{"formula": "rhombohedral LaGaO3", "sg": "R-3c", "case": "-1.2% biaxial strain in the (0001) plane", "xc": "PET-OMAD-S+D3(BJ) (machine-learned potential)", "energy relative to the unstrained cell [meV/atom]": 3.911, "mean in-plane stress, positive in tension [GPa]": -4.513}
{"formula": "ordered In0.25Ga0.375Al0.375N", "sg": "Pm, #6", "xc": "PBE0@PBE", "calculated smallest direct gap [eV]": 2.880}
{"formula": "AuBe5-type ZrNi5", "sg": "F-43m, #216", "xc": "DFT-PBE", "density of states within about 0.2 eV of the Fermi level [states/eV per atom]": 1.167, "spin polarisation near the Fermi level [%]": -23.44, "largest spin moment on one atom [μB]": 0.277}
{"formula": "Ti2TaAl3", "sg": "Pmmm", "xc": "DFT-PBEsol", "volume [Å³/atom]": 16}
{"formula": "LuVIn", "sg": "Fmm2, #42", "case": "(010)-plane biaxial strain: +1.5%", "xc": "revPBE", "calculated band gap [eV]": 0.0}
{"formula": "GeSi11", "sg": "P-4m2, #115", "case": "+3.6% biaxial strain in (001), no Poisson relaxation", "xc": "DFT-r2SCAN", "hole mass (harmonic mean over directions) [m_e]": 0.191, "energy relative to the unstrained cell [meV/atom]": 34.18, "mean in-plane stress, positive in tension [GPa]": 6.986}
{"formula": "HfZrMo4N6", "sg": "P3m1", "case": "-0.8% biaxial strain in the (0001) plane", "xc": "PET-OMat-S (machine-learned potential)", "volume [Å³/atom]": 11}
{"formula": "B6P5N", "sg": "P31m, #157", "xc": "DFT-PBE", "volume [Å³/atom]": 11}
{"formula": "ordered Ge0.2Si0.8", "sg": "R-3m, #166", "case": "under uniaxial strain of -1.5% in the [1-100] direction", "xc": "DFT-PBE", "volume [Å³/atom]": 21}
{"formula": "CoFe", "sg": "Cmmm, #65", "case": "under uniaxial strain of +0.5% in the [001] direction", "observed": "unstrained CoFe (Pm-3m): saturation moment per atom 2.42 μB (ordered alloy)", "xc": "vdW-DF", "net moment [μB/atom]": 2.1}
{"formula": "ordered Na0.5Li2.5As", "sg": "P3m1, #156", "xc": "DFT-PBEsol", "remark": "doubtful", "hole mass (harmonic mean over directions) [m_e]": 0.443}
{"formula": "CoNi2Cu3Sn2", "sg": "Pm, #6", "case": "under uniaxial strain of +1.5% in the [100] direction", "xc": "DFT-PBEsol", "volume [Å³/atom]": 13}
{"formula": "RbYOTe", "sg": "Pmm2", "xc": "DFT-r2SCAN", "hole mass (harmonic mean over directions) [m_e]": 0.415}
{"formula": "AgCu3O2", "sg": "R-3m, #166", "xc": "MACE-MPA-0+D3(BJ) (machine-learned potential)", "shear modulus (Hill average) [GPa]": 5.49, "Young's modulus (Hill average) [GPa]": 16.16, "elastic constant C11 [GPa]": 108.7, "elastic constant C12 [GPa]": 77.83, "elastic constant C13 [GPa]": 83.25, "elastic constant C33 [GPa]": 115.0}
{"formula": "Mg4CBr4", "sg": "I4/mmm, #139", "xc": "HSE06@PBE", "calculated smallest direct gap [eV]": 1.784}
{"formula": "Ga2AlN2Sb", "sg": "I-4m2", "xc": "PET-MAD-S 1.6 (machine-learned potential)", "energy of formation [eV/atom]": -0.4}